| crystal | case | functional | remark | length of the reacting H–C bond in the transition-state structure [Å] | length of the reacting Hf–O bond in the transition-state structure [Å] | length of the reacting O–H bond in the transition-state structure [Å] | reacting Hf-C distance at the transition state, shortest of 5 [Å] | reacting Hf-C distance at the transition state, longest of 5 [Å] |
|---|---|---|---|---|---|---|---|---|
| amorphous HfO2 with 6.7 OH per nm² | reaction O-H* + HfCp(OMe)3 → O-Hf(OMe)3* + CpH (HfCp(OMe)3 = (cyclopentadienyl)trimethoxohafnium) at a full inhibitor layer of butanethiol (bound by BuSH + OH* → C4H9S* + H2O; 3.3 per nm²), less one molecule per cell,, 1.19 nm² cell | r2SCAN+rVV10 | one patch of a glass that a learned potential made | 1.35 | 2.03 | 1.29 | 2.74 | 3.74 |